Computed values

When an inhibitor layer of butylsilane (bound by SiH3(nBu) → SiC4H11* + ½ H2) on clean (110) facet of W (0.7 molecules per nm² in a 1.48 nm² surface cell) is calculated with r2SCAN+rVV10, the mean surface-adsorbate Si-W bond length is 2.55 Å, the mean Bader charge of the largest adsorbed fragment of a molecule is -0.59 e and the Δμ per cell vs. the uninhibited surface (positive for positive end outward) is 0.49 e Å.